DFT results

We ran GGA-PBEsol on the (111) facet of cubic Ni6Pd2N (No. 225) (d_slab = 12.7 Å) and found that its density of states N(E) averaged over approximately EF ± 0.2 eV is 1.373 states/eV per atom. When the (100) facet of tetragonal TaTi (No. 129) (d_slab = 11.4 Å) is calculated with HSE (remark: doubtful: it includes the strain energy of another functional's geometry), the specific surface energy is 2.0 J/m^2. When tetragonal Co9GdSi2 (No. 141) is calculated with PBEsol+DMFT, the maximum dynamically screened moment of a d shell in the paramagnetic state is 0.453 μ_B and the largest instantaneous d-electron local moment is 1.480 μ_B. We ran HSE on a (110) film of Pt3Cu (about 10 Å thick ({100} on the underlying cubic axes), with Ni for the outermost Pt) and found that its density of states N(E) averaged over approximately EF ± 0.2 eV is 0.348 states/eV per atom, its spin polarization near EF is -15.01 % and its largest single-site spin moment (m_max) is 1.102 μ_B. We ran r2SCAN+rVV10 on the V_Pd^× defect (next to 6 Pd and 8 Sc) in tetragonal Pd3Sc2Mg (No. 123) (24-atom cell, chemical potentials of the pure elements) (remark: doubtful: it includes the strain energy of another functional's geometry) and found that its ΔEf is 2.3 eV. When trigonal Pd2Pt7 (No. 162) is calculated with PET-OMat-S (machine-learned potential) (remark: without LO-TO splitting), the highest optical phonon frequency at Γ is 183 cm⁻¹. We ran GW (G₀W₀@r2SCAN) on the Ni_Ga defect in orthorhombic Ga2SiO5 (No. 63) (12.5% Ni-doped) and found that its theoretical widest band gap in the vicinity of the Fermi level is 3.304 eV and its theoretical energy gap between occupied and unoccupied states is 3.304 eV. We ran rVV10 on trigonal Li2TeCl6 (No. 162) and found that its mh* (harmonic average over directions) is 1.473 m₀, its Hill-averaged shear modulus GH is 9.74 GPa, its Young's modulus (Voigt–Reuss–Hill average) is 24.84 GPa, its single-crystal elastic constant C11 is 45.28 GPa and its single-crystal elastic constant C12 is 13.69 GPa. When the (010) surface of PtNi4CuAl4 (Amm2) (7.6 Å film) is calculated with HSE, the theoretical band gap is 0.0 eV. We ran r2SCAN+rVV10 on the In_Cu defect in Cu3Au-type Cu3Pd (1/24 substitution) and found that its density of states N(E) averaged over approximately EF ± 0.4 eV is 0.289 states/eV per atom. We ran r2SCAN+D3(BJ)-ATM on monoclinic InPd7Sb2As2 (No. 12) and found that its formation energy from the elements is -0.4 eV atom⁻¹. When RhCo (P2/m) is calculated with GGA-PBEsol, the atomic volume is 12 Å^3/atom. When orthorhombic CoPSe (No. 29) is calculated with LDA (remark: doubtful), the mh* (harmonic average over directions) is 0.439 m₀. When the Ge_Si defect in tetragonal V2SiO5 (No. 141) (1/4 substitution) is calculated with r2SCAN+D3(BJ), the total spin magnetic moment of the cell is 16 μ_B and the largest single-site spin moment (m_max) is 1.654 μ_B. When the Li_Al defect in cubic Al2Pd (No. 225) (1/32 substitution) is calculated with HSE12s (remark: doubtful), the density of states N(E) averaged over approximately EF ± 0.4 eV is 0.299 states/eV per atom. We ran PET-OMAD-S (machine-learned potential) on rhombohedral VTiZr2N4 (No. 160) (remark: without LO-TO splitting) and found that its highest optical phonon frequency at Γ is 598 cm⁻¹. We ran MS1 on the Sb_S defect (site 1 of 3) in monoclinic MoTa4S3Se7 (No. 8) (1/9 substitution) (remark: doubtful: it includes the strain energy of another functional's geometry) and found that its substitution energy is 2.5 eV. We ran PET-OMAD-S (machine-learned potential) on a neutral S vacancy (site 1 of 4) in Ti2WMoS8 (Imm2) (24-atom cell, from the pure elements) (remark: doubtful: it includes the strain energy of another functional's geometry) and found that its ΔEf is 3.4 eV. When the (100) facet of tetragonal CuZr8 (No. 139) (d_slab = 18.9 Å) is calculated with r²SCAN, the average distance from each atom to its closest neighbor is 3.008 Å, the separation of the film's two opposite outermost atomic planes is 17.18 Å and the shortest interatomic distance is 2.651 Å. We ran HSE on the Al_Ca^× defect (next to 12 Al, 1 Ca and 3 Y) in trigonal Al8YCa3 (No. 156) (36-atom cell, chemical potentials of the pure elements) (remark: doubtful: it includes the strain energy of another functional's geometry) and found that its ΔEf is 1.3 eV. When an ultrathin sheet of orthorhombic UO2Br (No. 63) (2-layer) is calculated with rVV10, the cleavage energy is 0.3 J/m^2. We ran SevenNet-0 (machine-learned potential) on tetragonal NiRu2Hf3 (No. 123) and found that its bulk modulus K is 171 GPa. When the (100) facet of tetragonal NbAsO5 (No. 85) (d_slab = 9.9 Å) is calculated with r²SCAN, the specific surface energy is 1.2 J/m^2. When a (001) film of ScNiAl2 (about 13 Å thick, with Sn for the outermost Al) is calculated with LDA, the work function Φ is 4.7 eV.